tetragonal InNa2AgO2 (I4mm, tetragonal) by GGA-PBE (remark: doubtful: the gap is so narrow that the bands may be inverted) -> mh* (harmonic average over directions) 0.419 mₑ
Mo2SSe3, 2D slab by HSE03 -> calculated smallest valence-to-conduction band gap at the same k-point 1.786 eV